Zn2ZrMo4N8 (space group P2/c, No. 13) by r²SCAN → bulk modulus 269 GPa
NbMo (310) surface (space group Pm-3m, No. 221) by r²SCAN → work function 3.73 eV
Rb6Mn2ZrO2F10 (space group I4/mmm, No. 139) by PBEsol+U → electronic permittivity 2.59, lowest optical vibration 24 cm⁻¹, highest vibration at Γ, with the longitudinal shift 523 cm⁻¹, largest principal Born charge of Zr 6.92 e, largest principal refractive index 1.64
PbBi2Se4 (space group R-3m, No. 166) by r²SCAN+rVV10 → shear modulus 22.3 GPa, Young's modulus 55.7 GPa
ZrTi2B4C (space group R-3m, No. 166) by r²SCAN → phonon-limited resistivity at 300 K along the best direction in r2SCAN 6.24 μΩ cm, ratio of the highest to the lowest resistivity by direction in r2SCAN 1.13, phonon-limited resistivity at 77 K by Ziman's formula in r2SCAN 0.23 μΩ cm, rise of the phonon-limited resistivity with temperature at 300 K in r2SCAN 0.540 % per K, Drude lifetime of the electrons at 300 K 51.0 fs, plasma energy in r2SCAN 3.85 eV
Cu9Zn5 (01-15) surface (space group R-3m, No. 166) by r²SCAN → surface energy 1.36 J/m2
PbThN2 (space group R-3m, No. 166) by r²SCAN+rVV10 → calculated band gap 1.46 eV
Be2SiS4 (space group Pmn21, No. 31) by HSE → calculated band gap 4.07 eV